{"compound": "SiO₂(101) (α-cristobalite, 4.9 single silanols/nm²)", "system": "reaction Sn-O-H* + InMe3 → Sn-O-InMe2* + CH4 (next cycle's ligand exchange; following O-H* + SnCl4 → O-SnCl3* + HCl and then O-SnCl3* + H2O → O-SnCl2(OH)* + HCl and then O-SnCl2(OH)* + H2O → O-SnCl(OH)2* + HCl and then O-SnCl(OH)2* + H2O → O-Sn(OH)3* + HCl; the grafted Sn is bonded to one O and one OH of the surface), cell area 1.63 nm²", "method": "r2SCAN+rVV10", "remark": "other bonds change too; the starting surface has a lower form; charges from the smooth valence density", "transition-state Bader charge of the reacting oxygen atom [e]": -1.23, "transition-state Bader charge of the reacting hydrogen atom [e]": 0.47, "transition-state Bader charge of the reacting indium atom [e]": 1.32, "transition-state Bader charge of the reacting carbon atom [e]": -0.46}